DFT results

According to r2SCAN+rVV10, a Hf atom (in a molecule with no bond to the surface; bonded to 3 N and 5 C) of intact adsorbed HfCp(NMe2)3 on Ru(0001), with a full layer of H in fcc hollows (coverage 0.99 per nm²) (remark: at best metastable, as a reacted form is lower) has a smallest bond length d(Hf–N) of 2.05 angstrom, a maximum Hf–N bond length of 2.07 angstrom, a smallest bond length d(Hf–C) of 2.48 angstrom, a maximum Hf–C bond length of 2.54 angstrom and a z − z(top heavy atom of the adsorbate-free surface) of 4.6 angstrom. According to r2SCAN+rVV10, a Hf atom (in C9H24HfN3; bonded to 3 N, and to 2 Cl and O of the surface) of the adsorbed product of the step O-H* + Hf(NEtMe)4 → O-Hf(NEtMe)3* + HNEtMe on chlorinated α-phase Al2O3(0001) bearing 5.1 terminal chlorine (Cl) and 5.1 bridging OH groups per nm² (coverage 0.73 per nm²) (remark: the product may have lower forms) has a smallest bond length d(Hf–N) of 1.99 angstrom, a maximum Hf–N bond length of 2.33 angstrom, an adsorbate–substrate bond distance d(Hf–Cl) of 2.48 angstrom, an adsorbate–substrate bond distance d(Hf–O) of 2.55 angstrom and a z − z(top heavy atom of the adsorbate-free surface) of 0.0 angstrom. According to r2SCAN+rVV10, a Hf atom (bonded to 4 N, and to 2 Pt of the surface) of intact adsorbed Hf(NMe2)4 on clean (111) surface of platinum (coverage 0.94 per nm²) has a smallest bond length d(Hf–N) of 2.04 angstrom, a maximum Hf–N bond length of 2.35 angstrom, an adsorbate–substrate bond distance d(Hf–Pt) of 2.80 angstrom and a z − z(top heavy atom of the adsorbate-free surface) of 2.5 angstrom. According to r2SCAN+rVV10, a Hf atom (bonded to 4 N, and to 2 O of the surface) of intact adsorbed Hf(NEtMe)4 on hydroxyl-covered monoclinic ZrO2(-111) with a bridging OH density of 4.5 × 10¹⁴ cm⁻² (coverage 0.75 per nm²) (remark: at best metastable, as a reacted form is lower; a bond of the surface opens) has a smallest bond length d(Hf–N) of 2.08 angstrom, a maximum Hf–N bond length of 2.36 angstrom, a shortest Hf–O bond length to the surface of 2.17 angstrom, a length of the longest bond from hafnium to surface oxygen of 2.42 angstrom and a z − z(top heavy atom of the adsorbate-free surface) of 1.6 angstrom.